We ran r²SCAN on the (0001) surface of MoIr3 [P63/mmc] and found that its surface energy is 2.72 J m-2.
When Rh7B3 [P63mc] is calculated with phonons alone in r2SCAN, at 300 K, the electron MFP at 300 K (r²SCAN, incl. SOC correction if any) is 1.4 nm and the intrinsic (phonon-limited) resistivity ρe-ph at T = 300 K (r²SCAN plus SOC correction, if any) is 109.49 μΩ-cm.
We ran r2SCAN+rVV10 on (C4H3O2N2F)(C2H3OF3) [P21] and found that its total magnetic moment per atom is 0.00 Bohr magnetons per atom.
When Ca2Co2GeN [Immm] is calculated with Meep, on r2SCAN, the WGP extinction ratio at 248 nm is 19.8 dB and the WGP transmittance at 248 nm is 44 %.
When Tl2MnSnTe4 [I-42m] is calculated with r2SCAN+rVV10, with PBEsol+U's ε∞, the ε(0) is 30.8.
When PbBi2Nb2O9 [Cmc21] is calculated with r²SCAN, the ΔHf is -2.16 eV per atom.
When Tl2SnO3 [Pnma] is calculated with HSE06, on the structure from r2SCANh, of the electrons alone, at long wavelengths, the n (HSE06) is 2.485 and the HSE06 birefringence is 0.386.
We ran vdW-DF-cx on La4As2Br3 [P-3m1] and found that its ΔHf is -1.71 eV per atom.
We ran r²SCAN on CdAlAsSe [Pca21] (remark: without LO-TO splitting) and found that its ω_max(Γ) is 361 cm⁻¹.
When Be2Ge2AsP3 [C2] is calculated with AMSET without the carriers' screening of phonons (r2SCAN's bands fitted to HSE06's, with spin-orbit coupling), the p-type carrier mobility at 300 K computed with AMSET is 623 cm2/V·s, the Seebeck coefficient calculated with AMSET at 300 K and a hole concentration of 10¹⁹ cm⁻³ is 243 μV/K, the μh (AMSET, 300 K, second-best axis) is 575 cm2/V·s, the intrinsic hole–polar-phonon scattering rate at 300 K is 6.6 per ps, the relative contribution of polar optical phonons to hole scattering in the pure crystal at 300 K is 86 % and the AMSET-predicted p-type electrical conductivity at a carrier density of 10¹⁹ cm⁻³ and T = 300 K is 235 S/cm.
When AlMoO4 [Cmmm] is calculated with Boltzmann equation in r2SCAN+U, the relative contribution of phonon coherences to the lattice thermal conductivity at 300 K (BTE, r2SCAN+U) is 1.93 % and the mean relative phonon linewidth at 300 K (BTE, r2SCAN+U) is 1.57 %.
When Hg2BeTe3 [Cc] (temperature: 300) is calculated with Boltzmann equation in r2SCAN+rVV10, the directionally averaged lattice thermal conductivity κL at 300 K from the r2SCAN phonon BTE is 0.67 W/(m K), the smallest eigenvalue of the κL tensor at 300 K (r2SCAN-BTE) is 0.61 W/(m K), the max-to-min anisotropy ratio of the phonon thermal conductivity at 300 K from r²SCAN BTE calculations is 1.24 and the r2SCAN+vdW average phonon linewidth-to-frequency ratio at 300 K is 5.0 %.
When Ni3(AsO4)2 [Cmce] is calculated with r2SCAN+U+rVV10, the shear modulus is 78 GPa and the tensile modulus is 200 GPa.
When Dy2GeI2 [R-3m] is calculated with HSE06+D3, the V/N is 30.5 Å^3/atom.
When Sm3AuO6 [P-1] is calculated with r²SCAN, the D_calc is 8.52 g/cm^3 and the E_hull (compound itself excluded from the hull) is -10 meV atom⁻¹.
When CuMg2GaS4 [Pmn21] is calculated with B3LYP, the ε(0) is 7.6.
When Zn2SnGeP4 [I-4] is calculated with r²SCAN, the lattice thermal conductivity along the most conductive direction at 300 K (BTE, r2SCAN) is 32.77 W/(m K).
We ran an optimally tuned hybrid with spin-orbit coupling on ZrNF [P21/c] and found that its calculated bandgap is 3.44 eV.
When AgMg2InS4 [Cm] is calculated with strained cells' stresses (r2SCAN), the longitudinal elastic modulus (AMSET input) is 78 GPa.
We ran r²SCAN on Er2Ti2O7 [Fd-3m] (remark: 4f levels left out) and found that its calculated bandgap is 3.26 eV.
When Lu2Hf2O7 [C2/m] is calculated with r²SCAN, the r2SCAN electronic dielectric constant is 3.49.
We ran r²SCAN on Cr3Si-type Nb3Al(310) and found that its electron work function is 4.01 eV.
When CaMg2Bi2 [P-3m1] is calculated with HSE06, the calculated bandgap is 1.06 eV.
We ran r²SCAN on Zn4TeSe2S [I-42m] and found that its lattice thermal conductivity along the most conductive direction at 300 K (BTE, r2SCAN) is 12.89 W/(m K) and its increase in κL from natural abundance to isotopically pure at 300 K in r2SCAN is 4.5 %.
We ran r²SCAN on Cu2Nb8O21 [C2/m] and found that its bulk modulus K is 225 GPa.
We ran r²SCAN on Na2TiGeO5(101) [P4/nmm] (remark: may be polar) and found that its surface energy is 1.21 J m-2.
When chalcopyrite CdSiAs2(110) is calculated with r²SCAN, the surface energy is 0.62 J m-2.
We ran strained cells' levels (r2SCAN, without spin-orbit coupling) on half-Heusler ScRhTe (temperature: 600, bands: hse06, carriers: holes, doping: 19) and found that its deformation potential constant for holes is 1.6 eV.
We ran r²SCAN on Fe3Pd4 [C2/m] and found that its total magnetic moment per atom is 1.51 Bohr magnetons per atom.
When the (10-14) surface of Sc4Zn3Ga [R-3m] is calculated with r²SCAN, the surface energy is 1.66 J m-2.
We ran r²SCAN on ZrSnO4 [P2/c] and found that its high-frequency dielectric constant ε∞ is 4.38, its lowest optic-mode frequency ω_opt,min is 134 cm⁻¹, its top of the phonon spectrum at Γ with the LO–TO correction applied is 753 cm⁻¹, its largest principal refractive index is 2.13 and its largest principal value of Z*(Zr) is 5.99 e.
When SnAs4O12 [Pbcn] (gap: HSE06, wavelength: 589, thickness: 500) is calculated with r2SCAN with spin-orbit coupling, by independent particles and with the shift to HSE06's gap, at long wavelengths, the independent-particle refractive index with SOC in the long-wavelength limit is 1.75 and the independent-particle birefringence in the long-wavelength limit including SOC is 0.046.